First-principles data

Calculations on a Ge dangling bond (backed by three Ge) near the interface of SiO2 on Ge(001) (0.7 Å into the Ge from interface 1, total charge 0, reaction: Ge• + HCl → Ge-Cl + H) with DFT-HSE06 (remark: one path at one site in one model; an end point may not be fully relaxed; not checked against measurements) yield a reaction energy for infinitely separated reactants and products of 1.62 eV.
Calculations on a Si dangling bond (backed by two Si and one O) near the interface of HfO2/nitrided SiO2 on Si(001) (0.4 Å into the Si from interface 4, the lower (001) face of Si against SiO2, total charge 0, reaction: Si• + H2 → Si-H + H) with r²SCAN+rVV10 (remark: one path at one site in one model; the same calculation in HSE06 missed its lab check) yield a reaction energy for infinitely separated reactants and products of 0.99 eV.
With r²SCAN+rVV10, we obtain for dangling bond on a silicon atom with two Si and one O nearest neighbors, in the vicinity of the Al2O3/Si(001) interface (0.6 Å into the Si from interface 1, the upper (001) face of Si against Al2O3, total charge 0, reaction: Si• + HF → Si-F + H) (remark: one path at one site in one model; not checked against measurements) a reaction energy for infinitely separated reactants and products of 0.02 eV.
Calculations on a Ge dangling bond back-bonded to three Ge atoms near the HfO2/Ge(001) interface (0.7 Å into the Ge from interface 2, the lower (001) face of Ge against HfO2, total charge 0, reaction: Ge• + HCl → Ge-Cl + H) with HISS (remark: one path at one site in one model; an end point may not be fully relaxed; not checked against measurements) yield a reaction energy for infinitely separated reactants and products of 0.80 eV.
Calculations on a Si dangling bond (backed by two Si and one O) near the interface of HfO2 on Si(001) (0.6 Å into the Si from interface 2, the lower (001) face of Si against HfO2, total charge 0, reaction: Si• + H2 → Si-H + H) with HISS (remark: one path at one site in one model; the same calculation in HSE06 missed its lab check) yield a reaction energy for infinitely separated reactants and products of 0.87 eV.
With RPBE, we obtain for a Si dangling bond (backed by three Si, a centre of the Pb family) near the interface of Si(110)/SiO2 interface (0.7 Å into the Si from interface 2, total charge 0, reaction: Si• + HF → Si-F + H) (remark: one path at one site in one model; an end point may not be fully relaxed; not checked against measurements) a reaction energy for infinitely separated reactants and products of 0.92 eV.
With RPBE, we obtain for a Ga dangling bond back-bonded to three N atoms near the interface of SiO2 on the polar faces of GaN (0.7 Å into the GaN from interface 1, the Ga face, (0001), of GaN against SiO2, total charge 0, reaction: Ga• + HCl → Ga-Cl + H) (remark: one path at one site in one model; an end point may not be fully relaxed; not checked against measurements) a reaction energy for infinitely separated reactants and products of 1.44 eV.
With RPBE, we obtain for a threefold-coordinated Ge atom with three O neighbors and a dangling bond in the vicinity of the nitrided-GeO2/Ge(001) interface (5.1 Å into the amorphous GeO2 from interface 1, total charge 0, reaction: Ge• + HF → Ge-F + H) (remark: one path at one site in one model; not checked against measurements) a reaction energy for infinitely separated reactants and products of 1.12 eV.